Computed values

* reaction MoO(acac)2(OH)* → MoO(acac)2* + OH* on Mo(321), acac: acetylacetonate: rev-vdW-DF2 Mo-O distance in the transition state (breaking bond) 2.73 Å, magnitude of the transition state's imaginary frequency (rigid slab) 142 cm-1, net Bader charge on the adsorbate in the transition state -3.28 e, zero-point correction to the forward barrier 0.03 eV